Calculated properties

O interstitial at the asymmetric Σ27 (1 4̄ 1)/(1̄1 4̄ 5) grain boundary in bcc W (θ = 35.4°), number 46 of 88 candidate sites, most stable first, ranked by a machine-learned force field, solute areal density 0.78 nm⁻² by r²SCAN (remark: it moved off that site as it relaxed) => shortest oxygen-tungsten distance 2.07 Å, Bader-analysis charge state of the oxygen solute (negative = electrons gained) -1.27 e, Voronoi volume of the O solute 10.8 Å^3